| Crystal | Case | Functional | Remark | Result |
|---|---|---|---|---|
| O_i at the Σ5 (310)[001] STGB of CsCl-type NiAl | 1 solute atom per 0.78 nm² | PBEsol | not checked against measurements | free-surface minus interface segregation energy per solute atom (Rice-Wang, negative = embrittling), with the most stable site on either fracture surface -1.35 eV |
| S at the coincidence boundary between Cu (111) and hexagonal wurtzite AlN (0001) terminated by Al | one solute per 0.72 nm² of interface, lattice-matched at 13:9 surface cells with a 13.9° twist, mismatch strain of -2.2% and -2.2% taken up by AlN | RPBE | the same calculation in r2SCAN missed its lab check; an idealized interface, with no sites tried inside the AlN; the conductor would break within itself first; includes a transfer of charge that parted faces wouldn't have | Rice-Wang strengthening energy per solute atom (positive = strengthening, negative = embrittling), solute remaining on the AlN surface -3.34 eV |
| grain-boundary Si in fcc Cu, S11 (113)[1-10] symmetric tilt boundary | 1 solute atom per 0.85 nm² | RPBE | only its sign in r2SCAN was checked against measurements | free-surface minus interface segregation energy per solute atom (Rice-Wang, negative = embrittling), with the most stable site on either fracture surface -0.25 eV |
| C impurity at the bcc-Mo Σ19(116)[1-10] STGB | 1 solute atom per 0.61 nm² | r2SCAN | only its sign was checked against measurements | solute-induced change in the work of separation per solute atom in the Rice-Wang model, solute staying where cleavage leaves it (negative = embrittling) 0.08 eV; W_sep(segregated) − W_sep(clean), as-cleaved solute position 0.02 J m-2 |
| Ti-site Mo at the (011) twin boundary in the C54 phase of TiSi₂ | boundary solute density of one atom per 1.13 nm², a, b and c assigned from shortest to longest axis | r2SCAN | not checked against measurements | free-surface minus interface segregation energy per solute atom (Rice-Wang, negative = embrittling), with the most stable site on either fracture surface -0.09 eV; ΔW_sep per unit area with the solute on its preferred fracture surface, at the most stable site -0.01 J m-2; solute segregation energy to the free surface of TiSi₂, substitutional bulk reference, most favourable site on either fracture surface (negative favours segregation) -0.03 eV |
| interfacial Zn in the Cu(111)/Ti-TiN(111) coincidence interface (Ti-terminated TiN) | one solute per 0.66 nm² of interface, lattice-matched at 4:3 surface cells with a 30° twist, mismatch strain of -2.4% and -2.4% taken up by TiN | r2SCAN | this method missed its lab check; an idealized interface, with no sites tried inside the TiN; the conductor would break within itself first | Rice-Wang strengthening energy per solute atom (positive = strengthening, negative = embrittling), solute remaining on the TiN surface 0.17 eV; change in work of separation per unit area, solute on the TiN fracture surface 0.04 J m-2 |
| F at the coincidence-site interface joining Mo(001) to TiN(001) | one solute per 0.79 nm² of interface, lattice-matched at 8:9 surface cells with a 45° twist, mismatch strain of -0.7% and -0.7% taken up by TiN | RPBE | the same calculation in r2SCAN missed its lab check; an idealized interface, with no sites tried inside the TiN | Rice-Wang embrittlement energy per solute atom, signed negative for embrittlers and positive for cohesion enhancers, solute ending up on the Mo fracture surface -2.35 eV |
| interstitial N at the coincidence interface of C54 TiSi2(001) with bcc Ta(110) | 1.18 nm² of interface per impurity atom, 6:15 surface cell coincidence, in-plane misorientation 10.7°, Ta slab strained by 1.6% and 0.2%, a axis shortest and c axis longest | PBEsol | the same calculation in r2SCAN missed its lab check; an idealized interface, with no sites tried inside the Ta; the conductor would break within itself first | Rice-Wang strengthening energy per solute atom (positive = strengthening, negative = embrittling), solute remaining on the TiSi₂ surface 0.68 eV |